Calculated properties

Q: What does MPB, on r²SCAN with the gap of HSE06 give for NO3S4TaZr3 (P2_1, #4)?
A: The min. pitch of two adjacent waveguides operating at 532 nm is 483 nm.